Simulation summary

* AlGaRh$_2$ (space group Fm$\bar{3}$m, No. 225): DFT (r2SCAN) density 9.41 g/cm³, energy above competing phases 2 meV/atom, cohesive energy 5.27 eV/atom, states at Fermi level 0.25 per eV per atom
* surface of H$_3$C–Si–O–Si(NH)–Br dimers (strain ε = −1%): DFT (PBE) strain and crowding energy 1.21 eV per dimer
* MoTe2, doped with 10^19.8 cm⁻³ Nb, grown at 550 °C with anion share 0.7: r2SCAN (remark: an upper limit) log10 of the compensating charge per cm³ 12
* 1.4 µm of Al4AsSb3, doped to 1e15 cm⁻³: PBE phonon scattering with HSE06-matched bands in an energy-diffusion equation electrons' drift velocity at breakdown 0.525 10⁷ cm/s
* LiO$_4$VZn (space group R$\bar{3}$, No. 148): DD-r2SCANH with spin-orbit coupling computed band gap 6.63 eV
* CsGa$_4$LiPt$_3$ (space group P4/mmm, No. 123): DFT (PBE) computed band gap 0.00 eV
* BiHgNZr$_2$ (space group P$\bar{3}$m1, No. 164): DFT (r2SCAN) formation energy -0.92 eV per atom
* delafossite YCuO2 (space group R-3m): DD-r2SCANH with spin-orbit coupling excess of the least direct gap over the band gap by DD-r2SCANH 0.09 eV